First-principles data

At the rMS-RPBEl level, Cd3MgS2Te2 (R3m) (remark: doubtful: it includes the strain energy of another functional's geometry) shows a formation energy of -0.6 eV/atom.
At the LDA level, GaAsSiS (P3m1) shows a formation energy of -0.4 eV/atom.
According to r²SCAN, KNaYScSe4 (P2/m) has a formation energy of -1.9 eV/atom.
According to r²SCAN, YCo2Ag (P4/mmm) (remark: doubtful: it relaxed to a cell whose proportions differ from the given one's by over 8%) has a formation energy of 0.2 eV/atom.